Computed values

Crystal & Case & Method & Remark & ¹⁷O quadrupolar coupling constant C_Q [MHz] \\
\hline
InGaZnO$_{4}$ quenched into the amorphous state at 3 K ps⁻¹ & O atom (bonded to 2 In and 1 Zn; 1.82 Å from the defect) at interstitial H (charge -1; as a hydroxyl; nearest metals In at 2.5 Å, In at 2.5 Å, In at 2.7 Å, Zn at 2.8 Å and Zn at 2.8 Å) & HSE06 on r²SCAN geometries & such values missed their lab check; a learned potential made the glass; it may ionize in a larger cell; metals trap two of the electrons, and in HSE06 such forms are almost never as stable as charge +1; includes a lasting rearrangement of the glass & 3.13 \\